Computed values

Crystal, Space group, System, Theory, Result, measured
AcVO4, P21/c, -, r2SCAN, magnetization M 0.00 Bohr magnetons per atom, -
scandium carbodiimide, #167, -, G0W0 from r2SCAN, computed minimum direct band gap (G0W0+SOC) 5.66 eV; computed energy of the minimum direct gap above E_g in G₀W₀ with SO coupling 0.07 eV, -
Rh2Ti3Se7S, Cm, -, r2SCAN, magnetization M 0.00 Bohr magnetons per atom, -
(211) Zr15Ag2Hg2Sn surface, #84, -, r2SCAN+rVV10, surface formation energy 2.01 J/m2, -
Ca20Si8O33(CO3)3, #1, -, r2SCAN, formation energy per atom -3.09 eV per atom, -
KAgSc2V4O14, #7, -, HSE06, formation energy per atom -2.59 eV per atom, -
Sc3Mo8N16, #166, -, r2SCAN, formation energy per atom -0.89 eV per atom, -
Fe7Au, P4/mmm, -, r2SCAN, atomic volume 12.6 Å³ per atom, -
ThAg35, #187, -, r2SCAN, magnetization M 0.00 Bohr magnetons per atom, -
(01-16) Rb4Sc3Sb3Se8 surface, #164, -, r2SCAN+rVV10, ionization potential 3.75 eV, -
Sc6TeO12, R-3, -, r2SCAN, magnetization M 0.00 Bohr magnetons per atom, -
MnFeB, Fmmm, (111) surface, r2SCAN, surface formation energy 2.21 J/m2, -
InAl2Sb3, #9, -, r2SCAN+rVV10, formation energy per atom -0.23 eV per atom, -
tantalum monosulfide, #129, -, r2SCAN+rVV10, density 11.44 g/cm3; ΔE vs. competing phases 310 meV per atom; cohesive energy 6.46 eV per atom; electronic DOS g(E_F) 0.59 per eV per atom, TaS (phase not stated): density = 9.2 g/cm³
Mn4CoCSb4, #87, -, r2SCAN, maximum local magnetic moment 3.19 Bohr magnetons; spontaneous magnetization 0.89 T; magnitude of the spin polarization at the Fermi level 13 %; FM stabilisation energy against the most favourable competing order 15 meV per magnetic atom, -
MgHfGe3O9, #2, -, DD-r2SCANH with spin-orbit coupling, excess of the smallest direct bandgap over the fundamental bandgap at the DD-r2SCANH level 0.00 eV, -
LiBaMgGaSiN4, #82, -, r2SCAN+rVV10, modulus of rigidity 79 GPa; E-modulus 196 GPa, -
Mg3Be4Te7, #4, -, r2SCAN, ion-clamped dielectric constant (r²SCAN) 6.08, -
Cu3PSe3S, Cm, -, HSE06, magnetization M 0.00 Bohr magnetons per atom, -
(22-1) BiZnHf2Ti3NbO16 surface, #2, -, band alignment in G0W0 (on r2SCAN's bands), "quasiparticle ionisation energy (IE) from G_0W_0 8.24 eV; E_vac − E_CBM (G0W0, most stable face) 5.30 eV", -
BaGeSi3O9, #188, -, r2SCAN, B_0 136 GPa, -
Ag5Bi4S9, #139, -, r2SCAN+rVV10, formation energy per atom -0.26 eV per atom, -
PdPtIn2, #63, -, r2SCAN, density 11.98 g/cm3; ΔE vs. competing phases 62 meV per atom; cohesive energy 4.19 eV per atom; electronic DOS g(E_F) 0.28 per eV per atom, -
K3La2V3O12, #15, -, r2SCAN, atomic volume 16.0 Å³ per atom, -
NaLi2CaAlSiN4, #7, -, r2SCAN, formation energy per atom -1.08 eV per atom, -
TlLa3O6, #148, -, r2SCAN, formation energy per atom -2.96 eV per atom, -
TlZn6Be6AuS14, #146, -, r2SCANh, magnetization M 0.00 Bohr magnetons per atom, -
Ba2GaHfO5F, #107, -, r2SCAN, magnetization M 0.00 Bohr magnetons per atom, -
FeRu2Bi, Fm-3m, -, r2SCAN, modulus of rigidity 64 GPa; E-modulus 172 GPa, -
Ni7Te4, #71, -, r2SCAN, atomic volume 16.9 Å³ per atom, -
RbGaH3, #189, -, r2SCAN, density 2.66 g/cm3; ΔE vs. competing phases -3 meV per atom; cohesive energy 2.40 eV per atom, -
Cd3SnSF6, #1, -, r2SCAN, magnetization M 0.00 Bohr magnetons per atom, -